First-principles data

[rev-vdW-DF2] the reaction MoO2(CH3)F* + H* → MoO2F* + CH4* on Mo(110) (remark: this method missed its lab check; the saddle is only one stage's, and another may be higher; DFT didn't follow the whole path): reaction barrier referenced to the separately adsorbed reactants = 0.75 eV
[optB88-vdW//rev-vdW-DF2] RhCl(CO)₂* + Si* → Rh(CO)₂* + SiCl* over Rh(111) at an Si precoverage of 9.9 per nm², A = 1.01 nm² (remark: the same calculation in rev-vdW-DF2 missed its lab check on clean surfaces' barriers; a pose with a barely broken bond is lower; an adsorbed state may be short-lived; it may split as it lands; the surface itself rearranges; the path may rise further; only an estimate, as no saddle converged; the top lies below the separated reactants or products): reaction barrier referenced to the separately adsorbed reactants = -0.09 eV
[RPBE//rev-vdW-DF2] conversion of adsorbed CHCHCHCHC and adsorbed oxygen into adsorbed CHCCHCHC and adsorbed OH on Ru(101̄1): reaction barrier referenced to the separately adsorbed reactants = 1.74 eV
[optB88-vdW//rev-vdW-DF2] the reaction NH3* + I* → NH2* + HI* on Cu(111) (remark: the same calculation in rev-vdW-DF2 missed its lab check; only an estimate, as no saddle converged): reaction barrier referenced to the separately adsorbed reactants = 2.13 eV
[rev-vdW-DF2] conversion of adsorbed CH₂ and adsorbed oxygen into adsorbed CH and adsorbed OH on Ir(111) (remark: this method missed its lab check): reaction barrier referenced to the separately adsorbed reactants = 1.30 eV
[optB88-vdW//rev-vdW-DF2] reaction MoO₂Cl₂* + SiI₃* → MoO₂Cl* + SiClI₃* on the Si-terminated Mo₃Si(110) surface (remark: the same calculation in rev-vdW-DF2 missed its lab check; close to its periodic image, so may depend on the cell's size; further bonds break past the saddle): reaction barrier referenced to the separately adsorbed reactants = 0.77 eV
[rev-vdW-DF2] the reaction MoO(NH2)Cl4* + H* → MoO(NH2)Cl3* + HCl* on Mo/N-terminated β-Mo2N(001) (remark: this method missed its lab check; a much lower path may exist; only an estimate, as no saddle converged): reaction barrier referenced to the separately adsorbed reactants = 1.24 eV
[optB88-vdW//rev-vdW-DF2] H₂O + Cl → HCl + OH reaction with all species adsorbed on Al/Sc-terminated Al₃Sc(111) (remark: the same calculation in rev-vdW-DF2 missed its lab check): reaction barrier referenced to the separately adsorbed reactants = 0.84 eV
[RPBE//rev-vdW-DF2] MoO(OH)(a) + H(a) → MoO(a) + H₂O(a) reaction on the Si-terminated (101̄1) slab of hexagonal MoSi₂ (remark: the barrier may be far too high, as the path may not begin at the reactant's lowest pose; only an estimate, as no saddle converged): reaction barrier referenced to the separately adsorbed reactants = 1.45 eV
[optB88-vdW//rev-vdW-DF2] Langmuir–Hinshelwood reaction AlH₂* + Ti(N(CH₃)₂)2Cl₂* → AlH₂Cl* + Ti(N(CH₃)₂)2Cl* on the Al-terminated (110) facet of γ-phase TiAl (remark: the same calculation in rev-vdW-DF2 missed its lab check): reaction barrier referenced to the separately adsorbed reactants = 0.55 eV
[optB88-vdW//rev-vdW-DF2] the reaction AlH3* + CuI* → AlH3I* + Cu* on Al-terminated θ-CuAl2(001) (remark: the same calculation in rev-vdW-DF2 missed its lab check): reaction barrier referenced to the separately adsorbed reactants = 0.52 eV
[rev-vdW-DF2] reaction TaBr₅* + AlH₂* → TaBr₄* + AlH₂Br* on the Al-terminated Al₃Ta(110) surface (remark: this method missed its lab check; only an estimate, as no saddle converged): reaction barrier referenced to the separately adsorbed reactants = 0.00 eV
[r²SCAN+rVV10//rev-vdW-DF2] conversion of adsorbed CH₂CH and adsorbed oxygen into adsorbed C₂H₂ and adsorbed OH on Ni(111) (remark: the same calculation in rev-vdW-DF2 missed its lab check): reaction barrier referenced to the separately adsorbed reactants = 0.98 eV
[RPBE//rev-vdW-DF2] adsorbed TaF₅ + adsorbed H → adsorbed TaF₄ + adsorbed HF on Si-terminated TaSi₂(101̄2) (remark: the barrier may be too low, as DFT didn't follow the whole path): reaction barrier referenced to the separately adsorbed reactants = 1.52 eV
[r²SCAN+rVV10//rev-vdW-DF2] Ir(C₂H₅)(CO)₃ + H → Ir(CO)₃ + C₂H₆ reaction with all species adsorbed on Al/Ir-terminated IrAl(110) (remark: the same calculation in rev-vdW-DF2 missed its lab check): reaction barrier referenced to the separately adsorbed reactants = 1.12 eV
[r²SCAN+rVV10//rev-vdW-DF2] conversion of adsorbed W(OH)F₄ and adsorbed hydrogen into adsorbed WF₄ and adsorbed H₂O on W(110) (remark: the same calculation in rev-vdW-DF2 missed its lab check; the saddle is only one stage's, and another may be higher; DFT didn't follow the whole path): reaction barrier referenced to the separately adsorbed reactants = 1.96 eV
[rev-vdW-DF2] conversion of adsorbed CH₃N(CH)CHCN(CH₂)CH₃ and adsorbed oxygen into adsorbed CH₃N(C)CHCN(CH₂)CH₃ and adsorbed OH on Co(0001) (remark: this method missed its lab check; close to its periodic image, so may depend on the cell's size): reaction barrier referenced to the separately adsorbed reactants = 1.25 eV
[rev-vdW-DF2] reaction Al(CH3)3Cl* + TiCpCl2* → Ti(CH3)CpCl2* + Al(CH3)2Cl* on Al-terminated Al3Ti(110) (remark: this method missed its lab check; only an estimate, as no saddle converged): reaction barrier referenced to the separately adsorbed reactants = 1.55 eV
[RPBE//rev-vdW-DF2] reaction Ti(CH3)Cl3* + Si* → Ti(CH3)Cl2* + SiCl* on Si-terminated C54-TiSi2(111) (remark: the surface itself rearranges; the barrier may be too low, as DFT didn't follow the whole path): reaction barrier referenced to the separately adsorbed reactants = 0.69 eV
[r²SCAN+rVV10//rev-vdW-DF2] Ti(NH)I₂ + H → Ti(NH)I + HI reaction with all species adsorbed on N/Ti-terminated TiN(100) (remark: the same calculation in rev-vdW-DF2 missed its lab check; only an estimate, as no saddle converged; the top lies below the separated reactants or products): reaction barrier referenced to the separately adsorbed reactants = 2.19 eV
[r²SCAN+rVV10//rev-vdW-DF2] reaction RhCl(CO)2* + Si* → Rh(CO)2* + SiCl* on Si-terminated MnP-type RhSi(011) (axes b < a < c) (remark: the same calculation in rev-vdW-DF2 missed its lab check): reaction barrier referenced to the separately adsorbed reactants = 0.92 eV
[rev-vdW-DF2] Si₃H₈ + Cl → SiH₃SiH₂SiH₂ + HCl reaction with all species adsorbed on Co/Si-terminated CoSi(100) (remark: this method missed its lab check; an adsorbate has partly split): reaction barrier referenced to the separately adsorbed reactants = 1.16 eV
[optB88-vdW//rev-vdW-DF2] reaction CoH(tmeda)Cl* + H* → Co(tmeda)Cl* + H2* on Al/Co-terminated CoAl(110), tmeda: tetramethylethylenediamine (remark: the same calculation in rev-vdW-DF2 missed its lab check; the program warned about an electronic state): reaction barrier referenced to the separately adsorbed reactants = 1.66 eV